formula & symmetry & system & theory & E − E$_{ref}$ (PBEsol, ref: lower-energy structure in the trial report) [meV atom⁻¹] \\
\hline
CaAl2O4 & P21/m & compare: structure & PBEsol against the same structure & 6 \\
CrVO4-type AlPO$_{4}$ & - & compare: structure & PBEsol against the same structure & 38 \\
PtTl & P6/mmm & compare: structure & PBEsol against the same structure & -16 \\
GaPt & P2$_{1}$3 & compare: structure & PBEsol against the same structure & -26 \\
PtCu & Pm-3m & compare: structure & PBEsol against the same structure & 65 \\